Computed values

CoAl$_5$ (#123) was studied in DFT-PBE, where its resistivity times mean free path, ρλ (along c) equals 11.65 10⁻¹⁶ Ω m².
CuAl$_2$ (#164) was studied in DFT-PBEsol, where its resistivity times mean free path, ρλ (along c) equals 13.83 10⁻¹⁶ Ω m².
α-Sc was studied in DFT-PBEsol, where its resistivity times mean free path, ρλ (along c) equals 5.114 10⁻¹⁶ Ω m².
TaMoSe2Te2 (P3m1) was studied in PBE+D3(BJ), where its resistivity times mean free path, ρλ (along c) equals 565.1 10⁻¹⁶ Ω m².
Within DFT (LDA), Tl (#194) is found to have a resistivity times mean free path, ρλ (along c) of 8.353 10⁻¹⁶ Ω m².
BaIr$_2$Bi$_2$ (#139) was studied in DFT-PBEsol, where its resistivity times mean free path, ρλ (along c) equals 14.27 10⁻¹⁶ Ω m².
Within DFT-PBEsol, SrCu2Ge2 (I4/mmm) is found to have a resistivity times mean free path, ρλ (along c) of 10.05 10⁻¹⁶ Ω m².
Within DFT-PBE, CaPd2As2 (I4/mmm) is found to have a resistivity times mean free path, ρλ (along c) of 10.48 10⁻¹⁶ Ω m².
Within DFT-PBEsol, Ni$_2$Ge$_3$ (#164) is found to have a resistivity times mean free path, ρλ (along c) of 8.378 10⁻¹⁶ Ω m².
LaNi$_2$Ge$_2$ (#139) was studied in DFT-PBEsol, where its resistivity times mean free path, ρλ (along c) equals 9.625 10⁻¹⁶ Ω m².
Within DFT-PBE, NiCuAl2 (P-6m2) (on the lattice of AgCuAl2) is found to have a resistivity times mean free path, ρλ (along c) of 10.64 10⁻¹⁶ Ω m².
NbS$_2$ (#194) was studied in PBE+D3(BJ), where its resistivity times mean free path, ρλ (along c) equals 27.84 10⁻¹⁶ Ω m².
LaPd2As2 (I4/mmm) was studied in DFT-PBE, where its resistivity times mean free path, ρλ (along c) equals 13.06 10⁻¹⁶ Ω m².
NaAl$_2$As$_2$ (#166) (at the lattice parameters of NaSn$_2$As$_2$) was studied in rev-vdW-DF2, where its resistivity times mean free path, ρλ (along c) equals 60.34 10⁻¹⁶ Ω m².
Within DFT-PBE, Ga$_3$Ni$_2$ (#164) (at the lattice parameters of Al$_3$Ni$_2$) is found to have a resistivity times mean free path, ρλ (along c) of 18.22 10⁻¹⁶ Ω m².
LaRu$_2$P$_2$ (#139) was studied in DFT-PBEsol, where its resistivity times mean free path, ρλ (along c) equals 8.262 10⁻¹⁶ Ω m².